Task: estimate the DFT-r2SCAN result for KGaO2 (#61).
Answer: EST (hole) 0.79 eV, depth of the in-gap state of the self-trapped hole 1.97 eV and depth of the self-trapped hole level on O 1.97 eV

Q: What does r2SCAN+rVV10 give for orthorhombic Bi2SiO5 (#36)?
A: The EST (hole) is 0.29 eV and the depth of the in-gap state of the self-trapped hole is 1.26 eV.

Q: What does DFT-r2SCAN give for zircon-type ScVO4?
A: The EST (hole) is 0.23 eV and the depth of the in-gap state of the self-trapped hole is 0.86 eV.

Q: What does r2SCAN+rVV10 give for K2NaZn4InF12 (#44)?
A: The EST (hole) is 1.63 eV and the depth of the in-gap state of the self-trapped hole is 3.31 eV.

Task: estimate the DFT-r2SCAN result for Na4Li2(O2)(SO4)2 (#139).
Answer: EST (hole) 1.62 eV and depth of the in-gap state of the self-trapped hole 3.35 eV

Task: estimate the DFT-r2SCAN result for Ca16Hf15TeO48 (#1).
Answer: EST (hole) 1.15 eV and depth of the in-gap state of the self-trapped hole 2.38 eV

Q: What does DFT-r2SCAN give for Na3Ge3TaSi2O14 (#150)?
A: The EST (hole) is 1.57 eV and the depth of the in-gap state of the self-trapped hole is 3.18 eV.

Q: What does r2SCAN+rVV10 give for TlNbF6 (R-3)?
A: The EST (hole) is 0.95 eV and the depth of the in-gap state of the self-trapped hole is 2.55 eV.

Task: estimate the r2SCAN+rVV10 result for K3ScBr6 (C2/c).
Answer: EST (hole) 0.88 eV and depth of the in-gap state of the self-trapped hole 2.33 eV

Q: What does r2SCAN+rVV10 give for Li31ZnO(CN2)15(OH) (#8)?
A: The EST (hole) is 0.88 eV and the depth of the in-gap state of the self-trapped hole is 1.79 eV.

Task: estimate the DFT-r2SCAN result for K5NaLiAl3Ge2O12 (#1).
Answer: EST (hole) 1.18 eV and depth of the in-gap state of the self-trapped hole 2.46 eV

Q: What does DFT-r2SCAN give for Ba8Mo8O31(O2) (#1)?
A: The EST (hole) is 1.26 eV and the depth of the in-gap state of the self-trapped hole is 2.50 eV.

Task: estimate the r2SCAN+rVV10 result for Be8B2Cl5F17 (#6).
Answer: EST (hole) 0.56 eV and depth of the in-gap state of the self-trapped hole 1.92 eV

Q: What does r2SCAN+rVV10 give for SnGeF4 (Aem2)?
A: The EST (hole) is 1.49 eV and the depth of the in-gap state of the self-trapped hole is 3.15 eV.

Q: What does r2SCAN+rVV10 give for Cs2HgCl4 (#62)?
A: The EST (hole) is 1.06 eV and the depth of the in-gap state of the self-trapped hole is 3.15 eV.

Task: estimate the DFT-r2SCAN result for Ca3(AsO4)2 (#15).
Answer: EST (hole) 1.06 eV, depth of the in-gap state of the self-trapped hole 2.77 eV and depth of the self-trapped hole level on O 2.77 eV